{"compound": "the reaction Rh(EtCp)(cod)* → Rh(cyclo[C(CHCH3)CHCHCHCH])(cod)* + H* on Rh(211) precovered with 7.9 O per nm²", "system": "1.78 nm² cell, cod: 1,5-cyclooctadiene", "method": "harmonic transition-state theory on rev-vdW-DF2", "remark": "this method missed its lab check on clean surfaces' barriers; the barrier may be too high, as the path starts above the reactants' lowest state; the surface itself rearranges; the layer rearranges into a higher form than its reference, and a lower one may exist; any barrier to entering the layer is left out; may be too fast, as any rise to the separated fragments isn't counted", "log10 of the probability of reaction per impinging gas molecule at 300 °C, provided the layer does not block it": -4.1}
{"compound": "fluorinated monoclinic HfO2(-111) surface with 18.3 F atoms per nm²", "system": "one impact of a neutral 75 eV Ar atom, perpendicular impact 0.1 Å from the topmost atom (F), trajectory 0.08 Å from F at +1.8 Å relative to the top and 0.69 Å from Hf at the top, substrate T = 0 K, depth referenced to the highest host atom, negative values above it", "method": "r2SCAN molecular dynamics", "remark": "one trajectory, not a mean", "projectile dNN (t = 0.7 fs) [angstrom]": 3.22, "projectile dNN (t = 4.1 fs) [angstrom]": 2.57, "projectile dNN (t = 7.5 fs) [angstrom]": 1.93, "projectile dNN (t = 11.1 fs) [angstrom]": 1.36, "projectile dNN (t = 14.6 fs) [angstrom]": 1.14, "projectile dNN (t = 16.5 fs) [angstrom]": 1.23}
{"compound": "bare anatase TiO2(101)", "system": "ordered monolayer of the carboxylic acid C12H22O2 (R-COOH → RCOO* + H*, R = undec-10-enyl, H* on a surface anion), 3.45 molecules per nm², 2 per cell", "method": "rev-vdW-DF2", "number of gauche dihedrals in the tail chains [per cell]": 0, "average number of bonds to the surface [per molecule]": 1.5, "average O–Ti bond length (molecule–surface) [angstrom]": 2.04}
{"compound": "gaseous InMe2(NHtBu)", "system": "name: (tert-butylamido)dimethylindium", "method": "G0W0@ωB97X-D3(BJ)//ωB97X-D3(BJ)", "remark": "not checked against measurements", "BE of occupied level 2 (levels counted from the highest, degeneracies grouped) [eV]": 9.4, "BE of occupied level 3 (levels counted from the highest, degeneracies grouped) [eV]": 10.1, "BE of occupied level 4 (levels counted from the highest, degeneracies grouped) [eV]": 11.7, "BE of occupied level 5 (levels counted from the highest, degeneracies grouped) [eV]": 12.8, "BE of occupied level 6 (levels counted from the highest, degeneracies grouped) [eV]": 12.9, "BE of occupied level 7 (levels counted from the highest, degeneracies grouped) [eV]": 13.7}
{"compound": "amorphous Ga-Zn oxide (Ga:Zn = 5:1)", "system": "O atom (bonded to 3 Ga and 1 Zn; 3.32 Å from the defect) at interstitial H (charge -1; as a hydroxyl; nearest metals Ga at 2.4 Å, Zn at 2.5 Å, Zn at 2.5 Å, Ga at 2.6 Å and Ga at 2.7 Å)", "method": "DFT-r2SCAN", "remark": "such values missed their lab check; a learned potential made the glass; metals trap two of the electrons; includes a lasting rearrangement of the glass", "electric quadrupole coupling constant C_Q of the O-17 nucleus [MHz]": -3.65, "asymmetry parameter of the nuclear quadrupole interaction": 0.61}
{"compound": "amorphous LaAlO3", "system": "reaction La-O + CH3OH → La-OCH3 + H-O of one molecule with one La-O bond, at one 2.79 Å bond picked for a low transition state, with the attacked La bonded to 6 O, and the leaving O to 4 La at angles of 87°, 127° and 130° to the bond", "method": "PBE0-D3(BJ) on r2SCAN+rVV10 geometries", "remark": "a learned potential made the glass; the molecule falls apart with no barrier; the attacked bond doesn't fully break", "theoretical Γ-point band gap of the product supercell [eV]": 6.14}
{"compound": "h-BN", "space_group": "P63/mmc", "system": "Be on B's site next to Si on B's site, at the measured lattice, charge 0, atom: Si with 4 N at 1.62 to 2.01 Å, part of the defect", "method": "DFT-r2SCAN", "ground-state Bader charge of Si [e]": 3.04}
{"compound": "unmodified TiN (100) surface", "system": "ordered monolayer of C6H6O (R-OH → RO* + ½ H2, R = phenyl)", "method": "rev-vdW-DF2", "remark": "not checked against measurements; a small difference, which magnifies errors; at one density or more, a ring has leant over, and binds through its carbons", "reaction energy ΔEr per molecule inserted into the monolayer (from 3.20 to 3.74 molecules/nm², negative if downhill) [eV]": -0.5}
{"compound": "Al(CH3)2Cl on Al-terminated Al3Ta(110) with 8.6 Cl atoms per nm² preadsorbed", "system": "slab cell with a surface area of 1.4 nm²", "method": "rev-vdW-DF2", "remark": "the surface itself rearranges; an adsorbed state may be short-lived; the layer has a lower arrangement that the search missed; may include a further rebuilding of the surface", "nearest-neighbour distance from adsorbate Al to surface Al [angstrom]": 2.62, "shortest Al-Ta distance (adsorbate Al, surface Ta) [angstrom]": 2.90, "shortest C-Al distance (adsorbate C, surface Al) [angstrom]": 2.14, "shortest Cl-Al distance (adsorbate Cl, surface Al) [angstrom]": 2.37, "d_max(Al-C) within the adsorbate [angstrom]": 2.27, "Al–Cl bond length in the adsorbate [angstrom]": 2.39}
{"compound": "titanium aluminum nitride (Ti2AlN)", "space_group": "P6_3/mmc, #194", "system": "titanium-site scandium (ScTi)", "method": "RPBE on r2SCAN geometries", "remark": "not checked against measurements", "defect formation energy of dissolved Sc, chemical potentials fixed by bulk Sc and bulk Ti [eV]": 0.29}
{"compound": "amorphous oxide with a metal composition of In:Ga:Zn = 2:1:3", "system": "O atom (bonded to 1 In, 1 Ga and 2 Zn; 3.38 Å from the defect) at interstitial H (charge +1; as a hydroxyl; nearest metals In at 2.4 Å, Zn at 2.4 Å, Zn at 2.5 Å, Zn at 2.6 Å and Zn at 2.7 Å)", "method": "DFT-r2SCAN", "remark": "such values missed their lab check; a learned potential made the glass", "electric quadrupole coupling constant C_Q of the O-17 nucleus [MHz]": -2.23, "asymmetry parameter of the nuclear quadrupole interaction": 0.55}
{"compound": "adsorbate-free Co(0001)", "system": "O atom (bonded to C, and to 2 Co of the surface) of intact adsorbed tricarbonyl(1,3-cyclohexadiene)ruthenium, adsorbed at an areal density of 1.19/nm²", "method": "PBEsol ΔSCF on r2SCAN+rVV10 geometries", "remark": "its lab check passed, but had no case like this", "O 1s core-level binding energy relative to EF (calibrated against one experimental peak) [eV]": 531.64}
{"compound": "polar orthorhombic (Pca21) Hf0.5Zr0.5O2 with Lu on 6.25% of the cation sites and compensating vacancies on 1.56% of the O sites", "system": "(001) thin film, in-plane biaxial strain -2%, one Hf15Zr15Lu2O63 quasirandom supercell, homogeneous ferroelectric switching with the path passing through the tetragonal polymorph", "method": "r2SCAN+rVV10", "remark": "not checked against measurements", "transition-state energy for polarization switching, relative to the initial polar state [meV per formula unit]": 45.1, "energy of the switched state referenced to the as-built state, dopants staying on the same sites [meV per formula unit]": 12.2, "c-axis spontaneous polarization, half the polarization change on switching [μC/cm2]": 55.0}
{"compound": "indium aluminum phosphide (InAlP2)", "space_group": "P-4m2, #115", "system": "indium-site niobium (NbIn), optimal growth conditions for doping, Nb at -1.45 eV and In at 0 eV on a chemical-potential scale where the pure elements are 0", "method": "r2SCAN with HSE06 band edges", "remark": "not checked against measurements", "formation energy (charge +2, Fermi level at VBM) [eV]": 1.39, "formation energy (charge +1, Fermi level at VBM) [eV]": 1.65, "formation energy (charge 0, Fermi level at VBM) [eV]": 2.60, "formation energy (charge -1, Fermi level at VBM) [eV]": 4.80, "midgap formation energy [eV]": 2.60}
{"compound": "neutral-water cleavage of the Si-Si bond in SiF3-SiF3, a cluster model for silicon, in the aqueous phase", "system": "microsolvated by 3 additional waters, in pure water, associative channel", "method": "ωB97M-V/SMD//B3LYP-D4", "remark": "this method missed its lab check", "free energy of activation ΔG_act (25 °C, max. rise from reactants or any prior minimum) [kJ/mol]": 49.6, "log₁₀(k_TST/s⁻¹) per bond (pure H₂O, 25 °C)": 4.1}
{"compound": "Si-O bond rupture in the Si(C6H5)(OH)2-OSiH3 model cluster by H3PO4-assisted water attack in aqueous solution, representing a low-k film or a silane monolayer", "system": "1 M etchant, 3 more waters treated explicitly, associative channel", "method": "LC-ωPBE-D3(BJ)/SMD//B3LYP-D4", "remark": "this method missed its lab check", "reactant-complex free energy at 25 °C, referenced to the free reactants [kJ/mol]": 22.2, "G_rel of the 1st TS (forming Si–O bond, 25 °C, zero at separated reactants) [kJ/mol]": 72.4, "ΔG of the first intermediate (adduct) vs. separated reactants at 25 °C [kJ/mol]": 61.3, "ΔG of the second intermediate vs. separated reactants (adduct, 25 °C) [kJ/mol]": 80.5, "free energy of the product complex with respect to the isolated reactants at 25 °C [kJ/mol]": 34.3}